First-principles data

Si vacancy with added 2 H near the interface of SiO2 on Si(001) (model 3), in the silicon, 3.4 Å away from interface 1 by TASK (remark: one site in one model; the same calculation in HSE06 missed its lab check) → (0/-1) charge transition level above the Si VBM 0.89 eV
amorphous In-Ga-Zn-O (In:Ga:Zn = 1:4:1), Ga atom (neighbours O at 1.93, 1.97, 1.98, 2.02 and 2.34 Å; H at 1.62 Å; nearest metal Ga at 2.83 Å; 1.62 Å from the defect) at interstitial H (charge -1; as H on metal; nearest metals Ga at 1.6 Å, Ga at 2.2 Å, Ga at 3.2 Å, Ga at 3.3 Å and In at 3.4 Å) by r2SCAN ΔSCF (remark: not checked against measurements; a learned potential made the glass; usually not the lowest form at this charge; includes a lasting rearrangement of the glass; without the cell's charged background, about 0.2 eV higher per unit of positive charge) → Ga 2p XPS binding energy shift vs. the mean over Ga atoms in the defect-free film -0.69 eV
Σ21 (541)[-111] symmetric tilt grain boundary in diamond-cubic Si by r²SCAN (remark: not checked against measurements; may depend on the cell's size) → GB energy 0.580 J/m^2, excess volume per unit area 0.02 Å
clean Cu<sub>2</sub>O(111), surface Cu atom (bonded to O; 2.8 Å below the adsorbate-free surface's top heavy atom) beside the adsorbed product of the step HfCl4 → HfCl3* + Cl*, surface coverage 0.81 nm⁻² by HSE06 ΔSCF on r2SCAN+rVV10 geometries (remark: its lab check passed, but had no case like this; another termination may be more stable; the surface is metastable, as it has a lower form; the product may have lower forms; less sure, as electrons probably drifted into a level that the hole pulls down; less sure for a transition metal in a compound) → Cu 2p3/2 CLS relative to the substrate component 0.25 eV
aqueous-phase rupture of the Si–O linkage by H2O, facilitated by H<sub>3</sub>PO<sub>4</sub>, in aluminum silicate modeled as the cluster Si(OH)<sub>3</sub>-OAl(OH)<sub>2</sub>(H<sub>2</sub>O), 3 added explicit waters, c(etchant) = 1 mol/L, along the associative path by LC-ωPBE-D3(BJ)/SMD//B3LYP-D4 (remark: this method missed its lab check; includes the metal's uptake of water; the metal may hold too few waters; forms with a further bridge, which can be much lower, were left out) → G(reactant complex) − G(separated reactants) at 25 °C -20.7 kJ/mol, ΔG‡(TS1) vs. separated reactants (Si–O formation, 25 °C) 43.0 kJ/mol, ΔG of the first intermediate (adduct) vs. separated reactants at 25 °C 39.9 kJ/mol, relative free energy at 25 °C of the adduct formed as the second intermediate, with the sum of the isolated reactants set to zero 48.1 kJ/mol, free energy of the H-transfer transition state TS3 relative to the isolated reactants at 25 °C 48.5 kJ/mol, ΔG(separated reactants → adduct IM3) at 25 °C 49.3 kJ/mol
non-crystalline In<sub>2</sub>O<sub>3</sub>, O atom (bonded to 4 In; 2.78 Å from the defect) (the higher in shift of 2 such) at interstitial H (charge -1; as H on metal; nearest metals In at 1.8 Å, In at 2.3 Å, In at 2.5 Å, In at 2.5 Å and In at 3.2 Å) by r²SCAN (remark: not checked against measurements; a learned potential made the glass; usually not the lowest form at this charge; without the cell's charged background, about 0.2 eV higher per unit of positive charge; with the core hole its sign may differ) → initial-state O 1s core-level shift (CLS) from the mean O binding energy in the defect-free film 0.06 eV, O 1s binding energy shift in the initial-state approximation, relative to the same atom without the defect -0.08 eV
hydroxylated monoclinic ZrO<sub>2</sub> (-111) surface with a bridging OH density of 4.5 nm⁻², reaction [C5H13O2Si]* + Ru(tmm)(CO)3 → [C5H13O2Si]Ru(tmm)(CO)2* + CO (Ru(tmm)(CO)3 = tricarbonyl(trimethylenemethane)ruthenium) at a full inhibitor layer of trimethoxy(propyl)silane (bound by Si(nPr)(OMe)3 + H* → SiC5H13O2* + CH4O; 2.3 per nm²), less one molecule per cell,, 1.33 nm² supercell by rev-vdW-DF2//r2SCAN+rVV10 (remark: not checked against measurements; from a constrained structure, not a true saddle) → apparent activation energy relative to the separated reactants 2.78 eV, transition-state energy relative to the adsorbed state 3.64 eV
interstitial O at the coincidence interface of B20 CoSi(001) with bcc Ta(110), Γ = 1/1.15 atoms/nm², 6:15 interface supercell, twisted by 1°, Ta lattice strained 2.7% and -3.2% by GGA-PBEsol (remark: not checked against measurements; an idealized interface, with no sites tried inside the Ta; the interface was relaxed in a higher electronic state) → E<sub>seg</sub>,min (bulk interstitial reference in CoSi, negative = bound) -5.16 eV